Relaxed structures from a DFT study of Ti(CH3)Cl3 adsorbed on Al-terminated Al3Ti(110) precovered with 10.0 Cl per nm²

They can include metastable forms and reference structures, such as a clean host or a free molecule. Learned potentials proposed many of the starting structures, and made any amorphous part.

A slab (Al66CCl17H3Ti19), relaxed in rev-vdW-DF2 with the first 48 atoms held:
106
Lattice="10.842 0 0 -2.7105 12.9145 0 0 0 30" pbc="T T F"
Al 1.355 2.152 6
Al 4.066 2.152 6
Al 6.776 2.152 6
Al 9.487 2.152 6
Al -1.355 6.457 6
Al 1.355 6.457 6
Al 4.066 6.457 6
Al 6.776 6.457 6
Al -1.355 10.762 6
Al 1.355 10.762 6
Al 4.066 10.762 6
Al 6.776 10.762 6
Al 0 0 7.355
Ti 2.711 0 7.355
Al 5.421 0 7.355
Ti 8.132 0 7.355
Ti 0 4.305 7.355
Al 2.71 4.305 7.355
Ti 5.421 4.305 7.355
Al 8.132 4.305 7.355
Al 0 8.61 7.355
Ti 2.711 8.61 7.355
Al 5.421 8.61 7.355
Ti 8.131 8.61 7.355
Al 1.355 2.152 8.71
Al 4.066 2.152 8.71
Al 6.776 2.152 8.71
Al 9.487 2.152 8.71
Al -1.355 6.457 8.71
Al 1.355 6.457 8.71
Al 4.066 6.457 8.71
Al 6.776 6.457 8.71
Al -1.355 10.762 8.71
Al 1.355 10.762 8.71
Al 4.066 10.762 8.71
Al 6.776 10.762 8.71
Ti 0 0 10.066
Al 2.711 0 10.066
Ti 5.421 0 10.066
Al 8.132 0 10.066
Al 0 4.305 10.066
Ti 2.71 4.305 10.066
Al 5.421 4.305 10.066
Ti 8.132 4.305 10.066
Ti 0 8.61 10.066
Al 2.711 8.61 10.066
Ti 5.421 8.61 10.066
Al 8.131 8.61 10.066
Al 4.085 2.171 11.408
Al 6.758 2.169 11.409
Al 4.071 6.43 11.426
Al -1.359 6.484 11.422
Al 1.356 6.459 11.403
Al 6.777 6.457 11.443
Al -1.374 10.743 11.403
Al 6.793 10.744 11.41
Al 1.375 2.156 11.49
Al 9.473 2.151 11.485
Al 1.336 10.757 11.489
Al 4.079 10.761 11.485
Al 5.417 0.072 12.797
Ti 0 4.332 12.763
Ti 5.422 4.319 12.804
Al 8.133 4.336 12.775
Al 2.709 4.367 12.778
Al 0.005 8.544 12.773
Ti 2.713 8.582 12.767
Al 5.42 8.573 12.78
Ti 8.132 8.595 12.801
Al 8.135 12.837 12.794
Ti 0.001 12.913 12.789
Ti 5.421 12.912 12.783
Al 3.699 2.204 14.036
Al 7.112 2.183 14.046
Al -0.989 10.706 14.025
Al 6.444 10.727 14.051
Al 9.495 6.342 14.229
Al 1.359 6.435 14.201
Al 6.779 6.458 14.271
Al 4.063 6.563 14.251
Cl -0.001 2.981 14.817
Cl 2.703 9.924 14.825
Al 1.52 0.926 14.939
Al 9.326 0.943 14.921
Al 1.183 11.984 14.948
Al 4.227 11.969 14.92
Cl 5.407 3.279 15.259
Cl 8.159 9.636 15.26
Cl 2.723 5.594 15.943
Cl -0.014 7.403 15.89
Cl 8.131 5.552 15.986
Cl 5.451 7.355 16.005
Cl 2.701 2.105 16.446
Cl 8.123 2.112 16.424
Cl 5.436 10.794 16.415
Cl -0.011 0.126 16.491
Cl 0.011 10.842 16.478
Cl 2.73 12.79 16.489
Cl 0.028 4.753 18.424
Cl 1.88 7.948 18.844
Cl 9.021 7.949 18.887
Ti 0.035 6.811 19.199
C 0.058 6.528 21.223
H -0.842 5.962 21.508
H 0.964 5.962 21.488
H 0.064 7.511 21.718

A slab (Al66CCl17H3Ti19), relaxed in rev-vdW-DF2 with the first 48 atoms held:
106
Lattice="10.842 0 0 -2.7105 12.9145 0 0 0 30" pbc="T T F"
Al 1.355 2.152 6
Al 4.066 2.152 6
Al 6.776 2.152 6
Al 9.487 2.152 6
Al -1.355 6.457 6
Al 1.355 6.457 6
Al 4.066 6.457 6
Al 6.776 6.457 6
Al -1.355 10.762 6
Al 1.355 10.762 6
Al 4.066 10.762 6
Al 6.776 10.762 6
Al 0 0 7.355
Ti 2.711 0 7.355
Al 5.421 0 7.355
Ti 8.132 0 7.355
Ti 0 4.305 7.355
Al 2.71 4.305 7.355
Ti 5.421 4.305 7.355
Al 8.132 4.305 7.355
Al 0 8.61 7.355
Ti 2.711 8.61 7.355
Al 5.421 8.61 7.355
Ti 8.131 8.61 7.355
Al 1.355 2.152 8.71
Al 4.066 2.152 8.71
Al 6.776 2.152 8.71
Al 9.487 2.152 8.71
Al -1.355 6.457 8.71
Al 1.355 6.457 8.71
Al 4.066 6.457 8.71
Al 6.776 6.457 8.71
Al -1.355 10.762 8.71
Al 1.355 10.762 8.71
Al 4.066 10.762 8.71
Al 6.776 10.762 8.71
Ti 0 0 10.066
Al 2.711 0 10.066
Ti 5.421 0 10.066
Al 8.132 0 10.066
Al 0 4.305 10.066
Ti 2.71 4.305 10.066
Al 5.421 4.305 10.066
Ti 8.132 4.305 10.066
Ti 0 8.61 10.066
Al 2.711 8.61 10.066
Ti 5.421 8.61 10.066
Al 8.131 8.61 10.066
Al 4.084 2.171 11.41
Al 6.758 2.169 11.41
Al 4.07 6.431 11.425
Al -1.36 6.484 11.423
Al 1.356 6.459 11.404
Al 6.776 6.457 11.443
Al -1.375 10.743 11.4
Al 6.792 10.744 11.41
Al 1.375 2.156 11.49
Al 9.473 2.151 11.485
Al 1.336 10.757 11.489
Al 4.079 10.761 11.486
Al 5.415 0.071 12.798
Ti 0 4.333 12.762
Ti 5.421 4.32 12.804
Al 8.133 4.336 12.774
Al 2.708 4.37 12.78
Al 0.006 8.541 12.773
Ti 2.713 8.582 12.767
Al 5.42 8.573 12.781
Ti 8.132 8.596 12.8
Al 8.135 12.836 12.792
Ti 0.001 12.91 12.79
Ti 5.421 12.913 12.782
Al 3.696 2.204 14.04
Al 7.113 2.183 14.048
Al -0.99 10.703 14.015
Al 6.445 10.727 14.05
Al 9.494 6.344 14.233
Al 1.358 6.437 14.207
Al 6.778 6.462 14.27
Al 4.062 6.563 14.251
Cl -0.002 2.979 14.81
Cl 2.704 9.925 14.825
Al 1.52 0.919 14.938
Al 9.329 0.944 14.918
Al 4.229 11.975 14.92
Al 1.179 11.977 14.953
Cl 5.408 3.282 15.257
Cl 8.164 9.642 15.262
Cl -0.017 7.382 15.897
Cl 8.122 5.55 15.982
Cl 2.728 5.603 15.958
Cl 5.452 7.364 16.003
Cl 2.703 2.113 16.435
Cl 8.121 2.114 16.417
Cl 5.438 10.799 16.415
Cl -0.01 0.131 16.493
Cl 0.022 10.843 16.498
Cl 2.732 12.795 16.487
H 1.665 7.634 18.227
Cl -0.006 4.487 18.312
Cl 9.066 7.655 19.03
C 1.594 7.328 19.282
H 2.441 6.675 19.545
Ti -0.142 6.287 19.564
H 1.579 8.213 19.937
Cl -0.148 5.795 21.696

A slab (Al66CCl17H3Ti19), relaxed in rev-vdW-DF2 with the first 48 atoms held:
106
Lattice="10.842 0 0 -2.7105 12.9145 0 0 0 30" pbc="T T F"
Al 1.355 2.152 6
Al 4.066 2.152 6
Al 6.776 2.152 6
Al 9.487 2.152 6
Al -1.355 6.457 6
Al 1.355 6.457 6
Al 4.066 6.457 6
Al 6.776 6.457 6
Al -1.355 10.762 6
Al 1.355 10.762 6
Al 4.066 10.762 6
Al 6.776 10.762 6
Al 0 0 7.355
Ti 2.711 0 7.355
Al 5.421 0 7.355
Ti 8.132 0 7.355
Ti 0 4.305 7.355
Al 2.71 4.305 7.355
Ti 5.421 4.305 7.355
Al 8.132 4.305 7.355
Al 0 8.61 7.355
Ti 2.711 8.61 7.355
Al 5.421 8.61 7.355
Ti 8.131 8.61 7.355
Al 1.355 2.152 8.71
Al 4.066 2.152 8.71
Al 6.776 2.152 8.71
Al 9.487 2.152 8.71
Al -1.355 6.457 8.71
Al 1.355 6.457 8.71
Al 4.066 6.457 8.71
Al 6.776 6.457 8.71
Al -1.355 10.762 8.71
Al 1.355 10.762 8.71
Al 4.066 10.762 8.71
Al 6.776 10.762 8.71
Ti 0 0 10.066
Al 2.711 0 10.066
Ti 5.421 0 10.066
Al 8.132 0 10.066
Al 0 4.305 10.066
Ti 2.71 4.305 10.066
Al 5.421 4.305 10.066
Ti 8.132 4.305 10.066
Ti 0 8.61 10.066
Al 2.711 8.61 10.066
Ti 5.421 8.61 10.066
Al 8.131 8.61 10.066
Al 4.084 2.17 11.409
Al 6.758 2.167 11.412
Al 4.069 6.433 11.42
Al -1.359 6.483 11.426
Al 1.354 6.457 11.405
Al 6.776 6.457 11.439
Al -1.372 10.741 11.41
Al 6.796 10.745 11.398
Al 9.474 2.15 11.486
Al 1.375 2.157 11.491
Al 1.335 10.754 11.491
Al 4.079 10.761 11.482
Al 5.421 0.062 12.799
Ti -0.001 4.333 12.766
Ti 5.42 4.317 12.801
Al 8.135 4.332 12.775
Al 2.704 4.369 12.783
Al 0.003 8.532 12.787
Ti 2.709 8.582 12.768
Al 5.417 8.572 12.764
Ti 8.131 8.595 12.8
Al 8.133 12.836 12.793
Ti 0 12.912 12.784
Ti 5.419 12.906 12.791
Al 3.704 2.203 14.037
Al 7.12 2.175 14.05
Al -0.993 10.698 14.043
Al 6.439 10.723 14.016
Al 1.352 6.449 14.227
Al 6.777 6.437 14.248
Al 4.059 6.529 14.224
Al 9.488 6.344 14.255
Cl -0.01 2.978 14.816
Cl 2.731 9.914 14.828
Al 1.516 0.936 14.925
Al 9.322 0.92 14.939
Al 1.183 11.996 14.93
Al 4.237 11.953 14.953
Cl 5.42 3.268 15.253
Cl 8.105 9.643 15.261
Cl 5.444 7.448 15.913
Cl 8.077 5.545 15.993
Cl 2.754 5.62 15.968
Cl -0.035 7.298 15.965
Cl 2.703 2.132 16.42
Cl 8.122 2.091 16.438
Cl -0.002 10.769 16.408
Cl 0.01 0.122 16.493
Cl 5.405 10.87 16.518
Cl 2.684 12.794 16.49
H 3.768 8.056 18.108
Cl 5.428 4.941 18.652
Cl 7.251 8.158 18.875
C 3.866 7.921 19.196
Ti 5.596 6.912 19.61
H 3.019 7.331 19.582
H 3.906 8.901 19.699
Cl 5.617 6.748 21.79

A slab (Al66CCl17H3Ti19), relaxed in rev-vdW-DF2 with the first 48 atoms held:
106
Lattice="10.842 0 0 -2.7105 12.9145 0 0 0 30" pbc="T T F"
Al 1.355 2.152 6
Al 4.066 2.152 6
Al 6.776 2.152 6
Al 9.487 2.152 6
Al -1.355 6.457 6
Al 1.355 6.457 6
Al 4.066 6.457 6
Al 6.776 6.457 6
Al -1.355 10.762 6
Al 1.355 10.762 6
Al 4.066 10.762 6
Al 6.776 10.762 6
Al 0 0 7.355
Ti 2.711 0 7.355
Al 5.421 0 7.355
Ti 8.132 0 7.355
Ti 0 4.305 7.355
Al 2.71 4.305 7.355
Ti 5.421 4.305 7.355
Al 8.132 4.305 7.355
Al 0 8.61 7.355
Ti 2.711 8.61 7.355
Al 5.421 8.61 7.355
Ti 8.131 8.61 7.355
Al 1.355 2.152 8.71
Al 4.066 2.152 8.71
Al 6.776 2.152 8.71
Al 9.487 2.152 8.71
Al -1.355 6.457 8.71
Al 1.355 6.457 8.71
Al 4.066 6.457 8.71
Al 6.776 6.457 8.71
Al -1.355 10.762 8.71
Al 1.355 10.762 8.71
Al 4.066 10.762 8.71
Al 6.776 10.762 8.71
Ti 0 0 10.066
Al 2.711 0 10.066
Ti 5.421 0 10.066
Al 8.132 0 10.066
Al 0 4.305 10.066
Ti 2.71 4.305 10.066
Al 5.421 4.305 10.066
Ti 8.132 4.305 10.066
Ti 0 8.61 10.066
Al 2.711 8.61 10.066
Ti 5.421 8.61 10.066
Al 8.131 8.61 10.066
Al 4.083 2.172 11.409
Al 6.759 2.172 11.411
Al 4.069 6.43 11.423
Al -1.361 6.485 11.425
Al 1.356 6.456 11.403
Al 6.776 6.458 11.443
Al -1.375 10.742 11.402
Al 6.793 10.744 11.409
Al 1.375 2.157 11.49
Al 9.472 2.154 11.485
Al 1.336 10.757 11.489
Al 4.079 10.762 11.485
Ti 8.131 0.002 12.782
Al 5.417 0.077 12.795
Ti -0.002 4.335 12.765
Ti 5.421 4.321 12.805
Al 8.132 4.346 12.778
Al 2.706 4.372 12.776
Al 0.003 8.543 12.778
Ti 2.711 8.583 12.763
Al 5.419 8.577 12.779
Ti 8.13 8.596 12.803
Al 8.134 12.838 12.79
Ti 0.001 12.911 12.783
Al 3.694 2.207 14.041
Al 7.113 2.189 14.049
Al -0.99 10.708 14.022
Al 6.44 10.732 14.045
Al 1.351 6.467 14.207
Al 4.061 6.573 14.236
Al 9.492 6.354 14.251
Al 6.776 6.466 14.275
Cl 0.002 2.984 14.809
Cl 2.709 9.933 14.82
Al 1.519 0.912 14.928
Al 9.329 0.948 14.917
Al 1.188 11.982 14.938
Al 4.23 11.981 14.923
Cl 5.409 3.292 15.258
Cl 8.151 9.649 15.26
Cl 2.726 5.568 15.916
Cl -0.018 7.347 15.944
Cl 8.11 5.558 16
Cl 5.43 7.362 16.005
Cl 2.716 2.097 16.418
Cl 8.122 2.119 16.415
Cl 5.432 10.811 16.426
Cl -0.008 0.137 16.492
Cl 0.016 10.831 16.468
Cl 2.724 12.799 16.486
H 2.084 7.282 18.24
Cl 0.198 4.262 18.303
Cl 3.768 4.386 19.201
C 1.762 7.112 19.279
H 0.749 7.514 19.435
Ti 1.735 5.099 19.628
H 2.47 7.581 19.981
Cl 1.204 4.899 21.741

A slab (Al66CCl17H3Ti19), relaxed in rev-vdW-DF2 with the first 48 atoms held:
106
Lattice="10.842 0 0 -2.7105 12.9145 0 0 0 30" pbc="T T F"
Al 1.355 2.152 6
Al 4.066 2.152 6
Al 6.776 2.152 6
Al 9.487 2.152 6
Al -1.355 6.457 6
Al 1.355 6.457 6
Al 4.066 6.457 6
Al 6.776 6.457 6
Al -1.355 10.762 6
Al 1.355 10.762 6
Al 4.066 10.762 6
Al 6.776 10.762 6
Al 0 0 7.355
Ti 2.711 0 7.355
Al 5.421 0 7.355
Ti 8.132 0 7.355
Ti 0 4.305 7.355
Al 2.71 4.305 7.355
Ti 5.421 4.305 7.355
Al 8.132 4.305 7.355
Al 0 8.61 7.355
Ti 2.711 8.61 7.355
Al 5.421 8.61 7.355
Ti 8.131 8.61 7.355
Al 1.355 2.152 8.71
Al 4.066 2.152 8.71
Al 6.776 2.152 8.71
Al 9.487 2.152 8.71
Al -1.355 6.457 8.71
Al 1.355 6.457 8.71
Al 4.066 6.457 8.71
Al 6.776 6.457 8.71
Al -1.355 10.762 8.71
Al 1.355 10.762 8.71
Al 4.066 10.762 8.71
Al 6.776 10.762 8.71
Ti 0 0 10.066
Al 2.711 0 10.066
Ti 5.421 0 10.066
Al 8.132 0 10.066
Al 0 4.305 10.066
Ti 2.71 4.305 10.066
Al 5.421 4.305 10.066
Ti 8.132 4.305 10.066
Ti 0 8.61 10.066
Al 2.711 8.61 10.066
Ti 5.421 8.61 10.066
Al 8.131 8.61 10.066
Al 1.33 2.164 11.434
Al 6.773 2.197 11.413
Al 1.349 6.453 11.405
Al 4.074 6.459 11.364
Al 6.779 6.454 11.397
Al 9.473 6.45 11.376
Al 1.377 10.746 11.429
Al 6.802 10.732 11.411
Al 4.039 2.179 11.483
Al 9.454 2.181 11.541
Al -1.336 10.724 11.459
Al 4.127 10.741 11.515
Ti 0.006 12.809 12.724
Al 0.016 0.034 12.834
Al 5.612 0.047 12.752
Ti 8.21 0.014 12.755
Ti -0.002 4.323 12.773
Ti 5.447 4.288 12.811
Al 8.128 4.47 12.823
Al -0.023 8.428 12.754
Al 5.411 8.501 12.761
Ti 2.674 8.594 12.762
Ti 8.089 8.605 12.753
Al 2.701 4.332 12.879
Al 1.751 2.129 14.025
Al 7.408 2.248 14.039
Al 3.998 6.448 14.041
Al 6.276 10.69 14.049
Al 1.005 10.445 14.133
Al -1.294 6.43 14.183
Al 1.387 6.351 14.176
Al 6.721 6.52 14.201
Cl 4.344 0.13 14.629
Al -1.302 11.762 14.86
Cl 2.969 9.682 14.956
Cl 8.367 9.72 14.992
Cl 5.204 3.315 15.09
Cl -0.146 3.04 15.237
Al 5.182 12.707 15.463
Cl 8.158 6.221 16.029
Cl 5.054 6.962 15.981
Cl 0.375 7.171 16.02
Al 3.111 2.906 16.072
Cl 5.719 10.586 16.335
Cl 0.235 10.662 16.306
Al 9.716 1.376 16.497
Cl 7.822 3.022 16.619
Cl 2.54 4.837 16.829
Cl -2.085 12.785 16.752
Cl 6.245 0.031 17.063
Cl 3.406 1.642 17.763
H -0.265 2.912 18.029
Ti 7.872 1.179 18.338
C 10.025 2.054 18.465
H -0.105 1.402 18.981
H 9.407 2.565 19.232
Cl 5.892 12.362 19.487
Cl 6.59 2.437 19.637
